Simulation summary

A substitutional Au impurity at the Ga site in beta-gallia (C2/m, No. 12) (Ga(oct) site, charge state 0, [defect] = 1 × 10²⁰ cm⁻³) was studied in PBEsol (partly with r2SCAN force constants) + T-matrix and Boltzmann transport (remark: the same calculation in r2SCAN missed its lab check), where its mean phonon relaxation rate due to defect scattering at 1.5 THz equals 4.4 ns⁻¹, its mean phonon relaxation rate due to defect scattering at 2 THz equals 22 ns⁻¹, its mean phonon relaxation rate due to defect scattering at 3 THz equals 100 ns⁻¹, its mean phonon relaxation rate due to defect scattering at 4 THz equals 74 ns⁻¹ and its mean phonon relaxation rate due to defect scattering at 6 THz equals 75 ns⁻¹.
Within r2SCAN + T-matrix and Boltzmann transport, Pt in an interstitial position in 3C-carborundum (F-43m, No. 216) (1E20 defects/cc, defect charge +2, free-carrier scattering off) (remark: this method missed its lab check on dopants that give free carriers; the defect's scattering is probably a little low) is found to have a mean phonon relaxation rate due to defect scattering at 2 THz of 11 ns⁻¹, a mean phonon relaxation rate due to defect scattering at 3 THz of 550 ns⁻¹, a mean phonon relaxation rate due to defect scattering at 4 THz of 200 ns⁻¹, a mean phonon relaxation rate due to defect scattering at 6 THz of 72 ns⁻¹, a mean phonon relaxation rate due to defect scattering at 8 THz of 170 ns⁻¹ and a mean phonon relaxation rate due to defect scattering at 12 THz of 150 ns⁻¹.